Calculated properties

| crystal | symmetry | method | electronic DOS in a window of about ±0.4 eV centered on the Fermi energy [states/eV per atom] | polycrystalline shear modulus in the Voigt-Reuss-Hill approximation [GPa] | Young's modulus (Voigt–Reuss–Hill average) [GPa] | highest zone-center phonon frequency of the computed cell [cm-1] | energy of mixing ΔE_mix (reference states: HfIr2Ga and ZrIr2Ga, both in space group I4/mmm) [meV/atom] | Hill-averaged Poisson ratio |
|---|---|---|---|---|---|---|---|---|
| HfZrIr4Ga2 | No. 65 | HSE06 hybrid DFT | 0.179 | 106.4 | 277.6 | 268.5 | -0.073 | 0.304 |